First-principles data

Task: estimate the r2SCAN result for Bi2CdS4 [C2/m].
Answer: volumetric mass density 6.21 g cm⁻³ and energy of cohesion 3.03 eV/atom

Task: estimate the r2SCAN result for rhombohedral Ga3Si2P3 [R3m, rhombohedral].
Answer: V/N 20.2 Å^3/atom

Q: What does r²SCAN+rVV10 give for rhombohedral Mg4Hg3F12 [R3, rhombohedral]?
A: The heat of formation is -2.90 eV/atom.

Task: estimate the r2SCAN result for tetragonal HoNiP2 [I-4m2, tetragonal].
Answer: volumetric mass density 7.26 g cm⁻³, decomposition energy ΔEd (compound minus competing phases) 29 meV per atom and total density of states (TDOS) at EF 0.30 per eV per atom

Task: estimate the r²SCAN+rVV10 result for tetragonal LiTlS [P4/nmm, tetragonal].
Answer: conduction-band density of states effective mass 0.78 m₀, electron effective mass in the lightest direction 0.26 m₀, heaviest principal electron mass 0.33 m₀, vertical energy gap from the conduction band edge to the next band up 1.40 eV, DOS effective mass md* for holes 1.09 m₀ and effective hole mass mh* along the direction of smallest mass 0.67 m₀

Task: estimate the r2SCAN result for trigonal NiAlSi2 [P3m1, trigonal].
Answer: volumetric mass density 3.83 g cm⁻³, decomposition energy ΔEd (compound minus competing phases) 24 meV per atom, energy of cohesion 4.77 eV/atom and total density of states (TDOS) at EF 0.26 per eV per atom

Q: What does DD-r²SCANH with spin-orbit coupling give for cubic thallous hydroxide [P2_13, cubic]?
A: The bandgap difference (lowest direct − fundamental, DD-r2SCANH) is 0.00 eV.

Task: estimate the HSE06 result for K2O2 [Cmce].
Answer: calculated band gap 3.96 eV

Q: What does anisotropic Eliashberg theory in r²SCAN give for orthorhombic Zr2Be2SiB [Pmmn, orthorhombic]?
A: The anisotropic Eliashberg Tc (r2SCAN) is 0.0 K.

Task: estimate the r²SCAN+rVV10 result for trigonal TmPtOS2Cl [P-3m1, trigonal] (remark: 4f moments left out).
Answer: net magnetization 0.00 Bohr magnetons per atom

Task: estimate the r2SCAN result for orthorhombic La2Ni2I [Ama2, orthorhombic].
Answer: electrical resistivity of a square nanowire 8 nm wide at 300 K (r2SCAN) 114.5 μΩ·cm

Task: estimate the r2SCAN result for chalcopyrite CdGeAs2 [I-42d].
Answer: heat of formation -0.15 eV/atom
In experiments on it, the formation enthalpy is -64.8 kJ/mol.

Task: estimate the r2SCAN result for Na4Pt3 [P4/mmm].
Answer: heat of formation 0.05 eV/atom

Task: estimate the phonons alone in PBEsol, at 300 K result for trigonal YAl2Ge2 [P-3m1, trigonal].
Answer: electron mean free path λ (300 K) 10.8 nm

Task: estimate the r²SCAN+rVV10, harmonic result for RuTe2 [Pa-3] (element: Te).
Answer: one-dimensional root-mean-square displacement of tellurium at 298 K from dispersion-corrected r2SCAN 0.060 Å

Task: estimate the anisotropic Eliashberg theory in PBEsol result for cubic Ti6PtTe [Pm-3, cubic].
Answer: superconducting critical temperature Tc (anisotropic Migdal–Eliashberg) 0.1 K

Task: estimate the r2SCAN result for triclinic KBiTi2O6 [P1, triclinic].
Answer: static relative permittivity 72.9
In the lab, K0.5Bi0.5TiO3 (alloy, P4mm) shows a static permittivity of 511 (ceramic, 298 K, at 10 kHz, loss tangent 0.51).

Q: What does r²SCAN+rVV10 give for rhombohedral Y2MgCBr4 [R-3m, rhombohedral]?
A: The volumetric mass density is 4.50 g cm⁻³ and the decomposition energy ΔEd (compound minus competing phases) is 2 meV per atom.

Task: estimate the r2SCAN result for tetragonal MgCd [P4/mmm, tetragonal].
Answer: net magnetization 0.00 Bohr magnetons per atom

Task: estimate the r²SCAN+rVV10 result for monoclinic ZnNbOCl4 [Cm, monoclinic].
Answer: heat of formation -1.81 eV/atom

Task: estimate the r²SCAN+rVV10 with independent particles and HSE06's gap, at 589 nm result for trigonal Na4ZnPCl3 [P-3m1, trigonal].
Answer: optical birefringence at λ = 589 nm (provided ħω is below the direct bandgap) 0.362 and refractive index at 589 nm (for photon energies below the direct gap) 2.15

Task: estimate the r²SCAN+rVV10 result for tetragonal Ir2BeB2 [I4/mmm, tetragonal].
Answer: volumetric mass density 13.94 g cm⁻³, decomposition energy ΔEd (compound minus competing phases) -66 meV per atom, energy of cohesion 6.79 eV/atom and total density of states (TDOS) at EF 0.15 per eV per atom

Q: What does r2SCAN give for orthorhombic SrCd5Zn2 [Immm, orthorhombic]?
A: The volumetric mass density is 7.15 g cm⁻³, the decomposition energy ΔEd (compound minus competing phases) is 37 meV per atom, the energy of cohesion is 1.45 eV/atom and the total density of states (TDOS) at EF is 0.40 per eV per atom.

Task: estimate the PBE result for tetragonal potassium chloroplatinite [P4/mmm, tetragonal].
Answer: calculated smallest direct band-gap energy Eg,dir 1.86 eV

Q: What does r²SCAN+rVV10 give for SrHfN2 [P63/mmc]?
A: The volumetric mass density is 8.69 g cm⁻³, the decomposition energy ΔEd (compound minus competing phases) is -95 meV per atom and the energy of cohesion is 6.24 eV/atom.

Q: What does r2SCAN give for trigonal CaLaBe2Si2 [P-3m1, trigonal]?
A: The calculated band gap is 0.00 eV.

Task: estimate the PET-OMAD, harmonic (on a structure that the potential relaxed and DFT didn't) result for cubic LiAuAs [F-43m, cubic].
Answer: lowest zone-center optical phonon frequency (MLIP, imaginary shown as negative) 140 cm⁻¹, highest Γ-point phonon frequency without LO-TO splitting (machine-learning potential) 319 cm⁻¹, MLIP-predicted frequency of the softest cell-doubling mode (negative for an unstable mode) 33 cm⁻¹, wavenumber of the largest imaginary mode from a machine-learned force field (written as negative, 0 if absent) 0 cm⁻¹, maximum phonon frequency (machine-learning potential) 327 cm⁻¹ and average vibrational frequency calculated with a machine-learned force field 174 cm⁻¹

Task: estimate the r2SCAN result for orthorhombic PrIr2Be2 [Fddd, orthorhombic].
Answer: V/N 16.5 Å^3/atom

Task: estimate the r2SCAN result for NbIr2B2 [P31].
Answer: V/N 11.6 Å^3/atom

Q: What does PBEsol give for tetragonal LaMo2Si2B [P4/mmm, tetragonal]?
A: The fully quasi-harmonic average linear thermal expansivity at 300 K using the PBEsol functional is 6.7 10⁻⁶/K and the fraction of the positive thermal expansion canceled by negative-Grüneisen modes at 300 K (PBEsol) is 0.0 %.

Task: estimate the r2SCAN result for tetragonal Rb2Na3Mg2Sb6 [P4mm, tetragonal].
Answer: net magnetization 0.00 Bohr magnetons per atom

Task: estimate the r2SCAN result for rhombohedral PbTi(BO3)2 [R-3, rhombohedral].
Answer: volumetric mass density 5.42 g cm⁻³, decomposition energy ΔEd (compound minus competing phases) 12 meV per atom and energy of cohesion 6.27 eV/atom